Calculated properties

With r2SCAN, we obtain for an O atom (bonded to 2 Ga and 1 Zn; 3.92 Å from the defect) at interstitial H (charge -1; as a hydroxyl; nearest metals Ga at 2.5 Å, Zn at 2.5 Å, Zn at 2.5 Å, Ga at 3.0 Å and Ga at 3.0 Å) in amorphous Ga-Zn oxide (Ga:Zn = 2:1) (remark: such values missed their lab check; a learned potential made the glass; metals trap two of the electrons; includes a lasting rearrangement of the glass) a quadrupole coupling C_Q of ¹⁷O of 5.31 MHz and a field-gradient asymmetry η of 0.49.
Calculations on an O atom (bonded to 1 Ga and 2 Zn at 1.82 to 1.93 Å) in amorphous In-Ga-Zn oxide (In:Ga:Zn = 1:3:6) (defect-free, quenched sample 7) with LAK on r2SCAN geometries (remark: such values missed their lab check; a learned potential made the glass) yield a quadrupole coupling C_Q of ¹⁷O of 4.68 MHz.
With LAK on r2SCAN geometries, we obtain for an O atom (bonded to 3 Ga at 1.86 to 1.97 Å) in a-InGaO (In:Ga = 1:2) (defect-free, quenched sample 3) (remark: such values missed their lab check; a learned potential made the glass) a quadrupole coupling C_Q of ¹⁷O of 5.79 MHz.
With r2SCAN, we obtain for an O atom (bonded to 1 In and 2 Ga; 2.94 Å from the defect) at an O vacancy (charge +2; the missing O was bonded to 3 Ga; nearest metals Ga at 1.4 Å, Ga at 2.2 Å, Ga at 2.4 Å, Ga at 3.4 Å and Ga at 3.5 Å) in a-InGaO (In:Ga = 1:5) (remark: such values missed their lab check; a learned potential made the glass; the structure isn't a minimum in HSE06; includes a lasting rearrangement of the glass) a quadrupole coupling C_Q of ¹⁷O of 4.54 MHz and a field-gradient asymmetry η of 0.18.
Calculations on an O atom (bonded to 3 In and 1 Ga; 3.87 Å from the defect) at interstitial H (charge +1; as a hydroxyl; nearest metals In at 2.5 Å, Zn at 2.5 Å, Zn at 2.5 Å, Ga at 2.8 Å and Zn at 3.1 Å) in amorphous InGaZnO4 with r2SCAN (remark: such values missed their lab check; a learned potential made the glass) yield a quadrupole coupling C_Q of ¹⁷O of 1.86 MHz and a field-gradient asymmetry η of 0.72.
With HSE06 on r2SCAN geometries, we obtain for an O atom (bonded to 1 In and 2 Ga; 2.79 Å from the defect) at an O vacancy with one H 2.8 Å away (charge -1; as H on metal; the missing O was bonded to 2 In and 2 Ga; the metals nearest to the vacant site are In at 1.8 Å, Ga at 1.9 Å, In at 2.2 Å, Ga at 2.5 Å and Ga at 3.6 Å) in a-InGaO (In:Ga = 2:1) (remark: such values missed their lab check; a learned potential made the glass; metals trap two of the electrons, and in HSE06 such forms are almost never as stable as charge +1; includes a lasting rearrangement of the glass) a quadrupole coupling C_Q of ¹⁷O of 4.58 MHz.
Calculations on an O atom (bonded to 1 In and 2 Ga at 1.86 to 2.15 Å) in amorphous phase of In-Ga-Zn-O with 3:1:1 cation stoichiometry (defect-free, quenched sample 8) with LAK on r2SCAN geometries (remark: such values missed their lab check; a learned potential made the glass) yield a quadrupole coupling C_Q of ¹⁷O of 4.75 MHz.
Calculations on an O atom (bonded to 2 In and 1 Ga at 1.86 to 2.14 Å) (the 3rd highest in coupling of 3 such) in amorphous phase of In-Ga-Zn-O with 2:3:1 cation stoichiometry (defect-free, quenched sample 3) with LAK on r2SCAN geometries (remark: such values missed their lab check; a learned potential made the glass) yield a quadrupole coupling C_Q of ¹⁷O of 3.62 MHz.
Calculations on an O atom (bonded to 3 In; 2.73 Å from the defect) at an O vacancy with one H 2.5 Å away (charge -1; as H on metal; the missing O was bonded to 4 In; the metals nearest to the vacant site are In at 1.6 Å, In at 1.9 Å, In at 2.4 Å, In at 2.6 Å and Zn at 3.6 Å) in a-InZnO (In:Zn = 2:1) with HSE06 on r2SCAN geometries (remark: such values missed their lab check; a learned potential made the glass; it may ionize in a larger cell; metals trap two of the electrons, and in HSE06 such forms are almost never as stable as charge +1) yield a quadrupole coupling C_Q of ¹⁷O of 3.98 MHz.
Calculations on an O atom (bonded to 2 In and 1 Zn; 3.31 Å from the defect) at an O vacancy holding one H (charge -1; as H on metal; the missing O was bonded to 4 In; nearest metals In at 1.7 Å, In at 2.4 Å, In at 2.4 Å, In at 2.8 Å and Zn at 3.4 Å) in amorphous In-Zn oxide (In:Zn = 5:1) with r2SCAN (remark: such values missed their lab check; a learned potential made the glass; metals trap two of the electrons, and in HSE06 such forms are almost never as stable as charge +1) yield a quadrupole coupling C_Q of ¹⁷O of 4.26 MHz and a field-gradient asymmetry η of 0.65.